| formula | method | minimum bond length from adsorbed-species carbon to surface cobalt [Å] | longest C-C bond length in the adsorbate [Å] | intra-adsorbate C–H bond length [Å] |
|---|---|---|---|---|
| CCHCHC on Co(0001) | rev-vdW-DF2 | 1.83 | 1.46 | 1.09 |